Calculated properties

According to PET-MAD-S 1.6 (machine-learned potential), monoclinic LuTaS₄ (space group C2/c) (remark: without LO-TO splitting) has a highest Γ-point phonon frequency of 443 cm-1. According to PBEsol, tetragonal YMnSi (space group P4/nmm) has a density of states N(E) averaged over approximately EF ± 0.2 eV of 0.808 states/eV per atom, a spin polarization ratio near the Fermi energy of -39.72 % and a maximum site-projected spin moment of 1.937 μB. At the HSE06 level, rhombohedral Ba₃NiO₄ (space group R3̄c) shows a mean atomic volume of 18.4 A^3/atom. According to PET-OMAD-S (machine-learned potential), rhombohedral Pb₂AsI (space group R3̄m) has a mean atomic volume of 31.8 A^3/atom.